Calculated properties

Crystal & Symmetry & Case & Functional & Remark & Result \\
\hline
Ga$_{3}$AlN$_{2}$As$_{2}$ & Cm, monoclinic & - & PBEsol & - & DOS near E$_{F}$ (about ±0.2 eV) 0.056 states/eV per atom \\
BiI & F-43m & - & PBE+D3(BJ) & - & DOS near E$_{F}$ (about ±0.2 eV) 1.221 states/eV per atom; average v$_{F}$ 3.570 10⁵ m/s; total energy with respect to the C2/m structure 931.1 meV/atom \\
V$_{2}$SSe$_{2}$ & P-3m1, trigonal & pressure: 1 GPa & LDA & doubtful & DOS near E$_{F}$ (about ±0.2 eV) 1.090 states/eV per atom; near-E$_{F}$ spin polarization -3.12 % \\
ordered Hf$_{0.5}$Zr$_{0.5}$Ni$_{3}$ & P-6m2, hexagonal & uniaxially strained by +3% along [11-20], zero transverse strain & PBEsol & - & DOS near E$_{F}$ (about ±0.2 eV) 0.279 states/eV per atom \\